Calculated properties

According to HISS, Zn on Zr's site in monoclinic ZrO2 (P21/c) (net spin 1 μB at charge -1 and 0 μB at charge -2) (remark: one charge is never the lowest (negative U); such values missed their lab check) has an emission FWHM at 0 K for electron capture in charge state -1 of 0.59 eV. At the r2SCAN+rVV10//rev-vdW-DF2 level, Rh(MeCp)(chd) adsorbed on Rh(211) precovered with 7.3 CO per nm² (1.78 nm² cell, chd: 1,3-cyclohexadiene) (remark: the same calculation in rev-vdW-DF2 missed its lab check on clean surfaces; an adsorbate's ring lies on the surface, and has nearly left its metal; the slab's lower magnetic state isn't used) shows a shift in adsorption energy vs. the clean surface (positive if weaker) of 0.79 eV. According to hybrid DFT (HSE06), the silicon–vacancy complex (Si_Al–Vac_O) in theta-Al₂O₃ (charge 0, spin 1/2, on the Al site with 4 O at a mean 1.77 Å and the O site with 3 Al at a mean 1.79 Å, about C1 symmetry, nucleus: Si with 3 O at 1.70 to 1.75 Å and 1 Al at 2.45 Å, part of the defect, 3.27 Å from the atom with the most spin) (remark: the isotropic part lacks core polarization) has a weakest principal silicon-29 hyperfine coupling of -366 MHz, a middle principal silicon-29 HFC value by magnitude of -381 MHz and a ²⁹Si A-tensor eigenvalue of greatest magnitude of -441 MHz. At the DFT (r2SCAN) level, orthorhombic N₂OSi₂ (Cmc2₁, #36) (sinoite structure, axes c < b < a, in shear on (001) along [110], other stresses relaxed) shows a true (Cauchy) shear stress when sheared by 1.4% of 1.06 GPa, a true (Cauchy) shear stress when sheared by 3.5% of 2.66 GPa, a true (Cauchy) shear stress when sheared by 7% of 5.30 GPa, a true (Cauchy) shear stress when sheared by 10.5% of 7.92 GPa, a true (Cauchy) shear stress when sheared by 14% of 10.5 GPa and a true (Cauchy) shear stress when sheared by 17.5% of 13.0 GPa. At the RPBE on r2SCAN geometries level, Mn on Ni's site in Ni2Al3 (P-3m1) (remark: not checked against measurements) shows a defect formation energy of dissolved Mn, chemical potentials fixed by bulk Mn and bulk Ni of 1.65 eV. According to ωB97M-V//r2SCAN+rVV10, the etch reaction MgO(s) + 2 HCl(g) + 2 N2H4(g) → MgCl2(N2H4)2(g) + H2O(g) of bulk MgO (Fm-3m) (remark: only r2SCAN+rVV10 has a lab check's verdict) has an overall reaction energy per atom removed of -1.20 eV. At the LAK on r2SCAN geometries level, an O atom (bonded to 2 Ga and 1 Zn; 2.11 Å from the defect) at an O vacancy (charge +2; the missing O was bonded to 1 Ga and 3 Zn; nearest metals Ga at 2.1 Å, Zn at 2.7 Å, Zn at 2.8 Å, Zn at 2.9 Å and Ga at 3.2 Å) in amorphous Ga-Zn mixed oxide with a molar Ga-to-Zn ratio of 1:1 (remark: such values missed their lab check; a learned potential made the glass; includes a lasting rearrangement of the glass) shows a ¹⁷O quadrupolar coupling constant C_Q of 4.39 MHz. According to transition-state theory on RPBE//r2SCAN+rVV10, the reaction O-H* + O-SnCl3* → (O)2SnCl2* + HCl (later ligand exchange; following O-H* + SnCl4 → O-SnCl3* + HCl; the grafted Sn is bonded to one O and one OH of the surface) on hydroxylated rutile SnO₂(110) with 4.7 terminal OH and 4.7 bridging OH per nm² (1.29 nm² cell) (remark: r2SCAN+rVV10 missed its lab check on barriers; sensitive to the slab's thickness) has a log₁₀ of the first-order rate constant for barrier crossing at 100 °C, in s⁻¹ of 1.5, a log₁₀ of the first-order rate constant for barrier crossing at 200 °C, in s⁻¹ of 3.8, a log₁₀ of the first-order rate constant for barrier crossing at 300 °C, in s⁻¹ of 5.3 and a log₁₀ of the first-order rate constant for barrier crossing at 400 °C, in s⁻¹ of 6.4. According to hybrid DFT (HSE06), the lanthanum–sulfur complex (La_Hf–S_O) in monoclinic HfO₂ (charge 0, spin 1/2, on the O site with 3 Hf at a mean 2.08 Å, about C1 symmetry, nucleus: O with 3 Hf at 2.10 to 2.15 Å, 2.55 Å from the atom with the most spin) (remark: this charge is never the stable one) has a smallest-magnitude principal value of the ¹⁷O hyperfine tensor of -3.92 MHz, a ¹⁷O A-tensor eigenvalue of intermediate magnitude of -4.20 MHz, a largest-magnitude principal value of the ¹⁷O hyperfine tensor of -24.0 MHz and a core correction A1c to the ¹⁷O Fermi-contact hyperfine coupling of 5.29 MHz. According to r2SCAN-D4/SMD//B3LYP-D4, the breaking of the Si-Ge bond in a cluster model of SiGe, SiH₂F-GeH₃, on reaction with F⁻ in the aqueous phase (3 further explicit waters, etchant at 1 mol/L, associative path) (remark: this method missed its lab check; ωB97M-V's barriers for Ge and SiGe are far above those from measured etch rates) has an activation free energy at 25 °C (largest rise from the reactants or any earlier minimum) of 33.2 kJ mol⁻¹ and a per-bond log10 TST rate (rate in s⁻¹) for 1 M etchant at T = 25 °C of 7.0. According to hybrid DFT (HSE06), a beryllium-on-gallium substitution (Be_Ga) in α-Ga₂O₃ (R-3c, #167) (remark: a further charge may be stable; not checked against measurements) has a minimum stable charge state of -1 e. At the DFT (r2SCAN) level, the aluminum–fluorine complex (Al_Sc–F_O) in cubic O₃Sc₂ (charge +1, on the Sc site with 6 O at 2.12 Å) (remark: such values missed their lab check) shows an initial-state EB(defective) − EB(pristine) for O 1s, averaged over 2 atoms 2.0 Å from the defect center of 0.21 eV, an initial-state EB(defective) − EB(pristine) for O 1s, averaged over 2 atoms 2.3 Å from the defect center of 0.13 eV, a defect-induced change in the 1s binding energy of one oxygen atom 3.0 Å from the center of the defect (initial-state model, relative to the perfect crystal) of 0.21 eV, a defect-induced change in the 1s binding energy of one oxygen atom 3.2 Å from the center of the defect (initial-state model, relative to the perfect crystal) of 0.30 eV, a defect-induced change in the 1s binding energy of one oxygen atom 3.3 Å from the center of the defect (initial-state model, relative to the perfect crystal) of 0.32 eV and an initial-state EB(defective) − EB(pristine) for O 1s, averaged over 2 atoms 3.5 Å from the defect center of 0.29 eV.